InAs [F-43m] (under a constant hydrostatic pressure of 4 GPa, in tension along [111], other stresses relaxed, stress and strain counted from the hydrostatic state) was studied in r2SCAN (remark: not checked against measurements), where its ideal tensile strength (first maximum of the true stress) equals 15.3 GPa and its ε_eng at peak tensile stress equals 21.4 %. Within HSE06, Mg_Si-Mg_Si in low quartz (silica) (charge -1, spin 1/2, about C1 symmetry, nucleus: Si with 4 O at 1.56 to 1.64 Å, 3.88 Å from the atom with the most spin) (remark: the isotropic part lacks core polarization) is found to have a ²⁹Si A-tensor principal component of least magnitude of -1.81 MHz, a ²⁹Si A-tensor principal component of second-largest magnitude of -2.13 MHz and a largest-magnitude principal component of A(²⁹Si) of -3.75 MHz. The reaction N-TiI3* + NH3 → N-TiI2(NH2)* + HI (co-reactant's ligand exchange; following N-H* + TiI4 → N-TiI3* + HI; the grafted Ti is bonded to one N and two NH of the surface) on TiN(111) surface with every next-layer N site occupied by NH (0.93 nm² surface cell) was studied in transition-state theory on rev-vdW-DF2//r²SCAN+rVV10 (remark: r2SCAN+rVV10 missed its lab check on barriers; a higher saddle may lie on the way; the products lie above the transition state; the reference surface isn't in its lowest form), where its lg(r/s⁻¹) per free surface site, gas → TS, 1 Torr, 100 °C equals -10.1, its lg(r/s⁻¹) per free surface site, gas → TS, 1 Torr, 200 °C equals -7.4, its lg(r/s⁻¹) per free surface site, gas → TS, 1 Torr, 300 °C equals -5.6, its lg(r/s⁻¹) per free surface site, gas → TS, 1 Torr, 400 °C equals -4.3, its log10 of the rate constant in s⁻¹ from the adsorbed state at 100 °C equals -9.3 and its log10 of the rate constant in s⁻¹ from the adsorbed state at 200 °C equals -4.7. Al_Ti-Mg_Ti in rutile titanium dioxide [P4_2/mnm] (charge -3, atom: O with 1 Ti at 1.79 Å, 1 Al at 1.87 Å and 1 Mg at 2.03 Å, 1.9 Å from the defect) was studied in r2SCAN, where its ground-state Bader charge of O equals -1.30 e and its Bader charge difference Δq of O (defective minus pristine crystal) equals -0.13 e. Al_Si-Al_Si in β-silicon carbide (energetically preferred configuration in each charge state) was studied in DD-r²SCAN (remark: not checked against measurements), where its lowest principal value of the defect elastic dipole, q = -1, Fermi energy at the valence-band maximum (expansion positive) equals 4.1 eV, its intermediate principal value of the elastic dipole tensor (positive = expansive) for charge state -1, Fermi level at the VBM equals 14.3 eV and its highest elastic dipole principal value for the defect with charge -1, Fermi level at the top of the valence band (expansion positive) equals 14.5 eV. Within harmonic transition-state theory on r²SCAN+rVV10//rev-vdW-DF2, HCl(ads) → Cl(ads) + H(ads) on NbSi2(10-12) (Si termination) with 9.1 Cl nm⁻² preadsorbed (surface cell area 1.53 nm²) (remark: the same calculation in rev-vdW-DF2 missed its lab check on clean surfaces' barriers; the surface itself rearranges; the layer rearranges into a higher form than its reference, and a lower one may exist; the layer rearranges into a lower form than its reference; the layer has a lower arrangement that the search missed; counts from the reactant's rearranged layer; the search may have missed a lower arrangement of the layer; may include a further rebuilding of the surface) is found to have a log10 of the reverse rate constant in s⁻¹ at 300 °C, per site at unit coverages of -6.5. Within RPBE//r²SCAN+rVV10, the reaction 1/2 S2(g) → S(surface) on initially bare Si(100), with buckled dimers (p(2×2)), after adsorbing 1.7 S per nm² (1.18 nm² cell) (remark: r2SCAN+rVV10 missed its lab check on metals) is found to have a cumulative average reaction energy up to this coverage, starting from zero of -2.04 eV and a mean ΔE_rxn from 0.8 nm⁻² up to this coverage of -2.03 eV. Within HSE06-D3(BJ)//r²SCAN+rVV10, the reaction O-Al(OMe)2* + H2O → O-Al(OH)(OMe)* + MeOH (co-reactant's ligand exchange; following O-H* + Al(OMe)3 → O-Al(OMe)2* + MeOH; the grafted Al is bonded to one O and two OH of the surface) on α-Al2O3(0001) hydroxylated to 15.3 bridging OH/nm² (1.37 nm² supercell) (remark: not checked against measurements) is found to have a ΔE_ads of the pre-reaction complex (negative when bound) of -0.63 eV, a reaction energy with reactants and products at infinite separation of 0.07 eV, a reaction energy from separated reactants to separated products at the most favorable site found of -0.04 eV, an energy change on going from infinitely separated reactants to surface-bound products, before any desorb of -0.32 eV and a volatile by-product desorption energy of 0.39 eV. Within r2SCAN, a free-standing 1.13 nm thick (110) film of ZrN [Fm-3m] (7 atomic layers, 300 K, current along [001]) (remark: not checked against measurements; magnetic here, unlike the bulk, perhaps spuriously) is found to have a ballistic conductance per unit width at E − EF = -0.2 eV of 10.0 G₀/nm, a ballistic conductance per unit width at E − EF = -0.1 eV of 11.0 G₀/nm, a ballistic conductance per unit width at E − EF = +0.1 eV of 12.4 G₀/nm and a ballistic conductance per unit width at E − EF = +0.2 eV of 13.1 G₀/nm. O on N's site with added H near the interface of Si3N4 on the polar faces of GaN (Si3N4/GaN interface 1, gallium-polar (0001) orientation of the GaN, 1.4 Å into the GaN) was studied in r2SCAN (remark: one site in one model; not checked against measurements), where its E_bind(H) w.r.t. H_i 4.9 Å into GaN, positive if bound, EF at CBM(GaN) equals 1.34 eV. Within DD-PBE0 on HSE06 geometries, Cu on Zn's site next to N on O's site in wurtzite ZnO [P63mc] (charge +3, spin 1/2, about Cs symmetry, nucleus: Cu with 2 O at 1.81 Å and 1 N at 1.88 Å, part of the defect, 1.88 Å from the atom with the most spin) (remark: may be spin-contaminated) is found to have a spin-up minus spin-down electron count in the atom's Voronoi cell of -0.448 electrons. Sn_6 cluster on the bare buckled-dimer Ge(100) surface in its p(2×2) cell (lowest-energy isomer identified, without surface reaction) was studied in HSE06+D3(BJ)//r²SCAN+rVV10 (remark: the same calculation in r2SCAN+rVV10 missed its lab check; a larger cell may hold a lower, longer shape; rests on an intact structure that is metastable against reacting with the surface; the flat form isn't level), where its energy gain per atom on clustering of isolated adatoms (positive if clustering is favorable) equals 0.37 eV, its average binding energy per atom of the supported cluster, free-atom reference (positive = bound) equals 3.58 eV and its energy to split into supported clusters of 4 and 2 atoms equals 0.14 eV. Within RPBE at r²SCAN's lattice, Sc_Al-N_i in 2H-aluminum nitride (charge +1, Cs symmetry, local vibrational mode: the only one, mainly a stretch of N-N) is found to have a harmonic vibrational frequency of 1544 1/cm. Within rev-vdW-DF2, CH3CH2O on Mo(110) with 10.7 preadsorbed CO per nm² (surface cell area 1.12 nm²) is found to have a shortest O–Mo bond length between adsorbate and surface of 2.14 angstrom, a longest C-H bond length in the adsorbate of 1.10 angstrom, a C–C bond length in the adsorbate of 1.50 angstrom and an adsorbate C–O bond length of 1.50 angstrom. Within TASK on r²SCAN+rVV10 geometries, chlorine-doped 2H-MoS2 (P63/mmc) at a doping concentration of 2.3×10²¹ cm⁻³ (6.25% of S sites) (bulk vdW solid, neutral dopant array, undoped-host lattice parameters from r2SCAN+rVV10, site point group 3m, SOC off) (remark: not checked against measurements; another form is close in energy, and other methods may prefer it; its carriers are neither clearly free nor bound) is found to have a theoretical mean in-gap impurity-band position ⟨EIB⟩ − E_VBM (majority spin) of 0.97 eV, a theoretical low-energy edge of the spin-majority impurity band (IB) in the forbidden gap, measured from the VB top of 0.60 eV, a theoretical height of the majority-spin in-gap dopant band top above the VB edge of 1.39 eV, an occupancy of the majority-spin in-gap impurity band of 81 %, a projection of the spin-up (majority) in-gap impurity band onto the Cl atom of 9 % and a contribution from the neighbours of Cl to the impurity band in the band gap (majority spin) of 76 %. Zn_In in bixbyite indium oxide (6-coordinate In site, mean In–O bond length 2.19 Å, spin-only moments 2 μB (charge +1) and 1 μB (charge 0)) was studied in HSE06 (remark: the same atoms are lower as another defect; the host also self-traps holes; such barriers missed their lab check, and real ones can be far lower), where its classical hole trapping barrier from configuration-coordinate potential energy curves, defect charge 0 before capture equals 0.01 eV and its nonradiative hole capture barrier in the Marcus approximation, charge state 0 before capture equals 0.04 eV.